InAl3AsSb3 (Pm)
functional: LDA
remark: doubtful: the gap is so narrow that the bands may be inverted
electron effective mass m*: 0.08 m0

AsBr6K2Tl (#146)
functional: r2SCAN
electron effective mass m*: 0.44 m0

Br4Cs2I2Te (#12)
functional: r2SCAN
remark: doubtful
electron effective mass m*: 0.39 m0

LaLuInF7 (Amm2)
functional: PBEsol
electron effective mass m*: 1.06 m0

AuC4N4Na3 (#161)
functional: r2SCAN+SOC
electron effective mass m*: 4.17 m0

As2MgZn2 (#164)
functional: r2SCAN
electron effective mass m*: 0.18 m0

ordered Mg0.75Zn0.25Se0.75Te0.25 (#6)
functional: WC
electron effective mass m*: 0.16 m0

F6K2Pt (#225)
functional: vdW-DF2
electron effective mass m*: 1.92 m0

ordered Mg0.8Zn0.2O (#87)
functional: LDA
electron effective mass m*: 0.33 m0

AlB4N3P2 (#44)
functional: GFN1-xTB (tight binding)
electron effective mass m*: 0.59 m0

AuRbSSe (#26)
functional: r2SCAN
electron effective mass m*: 0.65 m0

AsInO4 (#65)
functional: BLYP
remark: doubtful: the gap is so narrow that the bands may be inverted
electron effective mass m*: 0.18 m0

Al2InO6Sc (#164)
functional: LAK
electron effective mass m*: 0.47 m0

Cu3LiTe4Ti (#215)
functional: r2SCAN
electron effective mass m*: 1.76 m0

CuGaS2 (#194)
functional: r2SCAN
electron effective mass m*: 0.30 m0
measured: CuGaS2 (I-42d): electron mass = 0.13 m_e (phase-shift-difference)

ordered Sn0.5Si0.5STe (#4)
functional: BEEF-vdW
electron effective mass m*: 2.47 m0

ordered SrSe1.5S1.5 (#1)
functional: mTASK
electron effective mass m*: 0.69 m0

Be4MgS2Se3 (#44)
functional: r2SCAN+D4
electron effective mass m*: 0.41 m0

ordered Cs0.5Rb0.5LiS (#99)
functional: SG4
electron effective mass m*: 0.32 m0

AlLiS2 (#156)
functional: r2SCAN+D4
electron effective mass m*: 0.57 m0

NaSTl (#129)
functional: r2SCAN+rVV10
electron effective mass m*: 0.28 m0

ordered Cd0.5Hg0.25Zn0.25Te (#38)
functional: LDA
electron effective mass m*: 0.03 m0

AuGaLiSc (#216)
functional: MGGAC
electron effective mass m*: 0.79 m0

ordered Rb0.5Cs0.5ZnAs0.75P0.25 (#8)
functional: PBEsol
electron effective mass m*: 0.06 m0

Br3CsK2 (#139)
functional: HSE06
electron effective mass m*: 0.39 m0

Rb2ScSe4Y (#10)
functional: mTASK
remark: doubtful
electron effective mass m*: 0.94 m0

Al2BeN4Si (#121)
functional: rMGGAC
electron effective mass m*: 0.37 m0

Ba2CdF2Te2 (#115)
functional: HLE17
electron effective mass m*: 0.35 m0

B7NP6 (#119)
functional: r2SCAN
electron effective mass m*: 0.34 m0

PRbZn (#194)
functional: TASK
electron effective mass m*: 0.46 m0

Al4As4InN (#44)
functional: optB88-vdW
electron effective mass m*: 0.07 m0

LiZn2GaSe4 (I-42m)
functional: vdW-DF2
electron effective mass m*: 0.12 m0